Simulation summary

Compound  Symmetry  System  Functional  Remark  Result
Pb₂SeTe  P1̄  Sb atom occupying a Se lattice site (Sb_{Se}), 1 in 8  r2SCAN meta-GGA  doubtful: the cells may differ in a second way, such as a distortion that only some of them made, so their differences needn't come from the stated change  a 4.529 Å; unit-cell edge length b 7.799 Å; unit-cell edge length c 7.805 Å; change in average atomic volume 1.014 %
Mg₇ZnO₈  Cmmm  N atom occupying an O lattice site (N_{O}) (site 3 of 4), 1 in 16  DFT-LDA  -  a 5.911 Å; unit-cell edge length b 11.84 Å; unit-cell edge length c 4.182 Å; mean distance between the dopant and its 6 nearest neighbours 2.105 Å; change in average atomic volume 0.929 %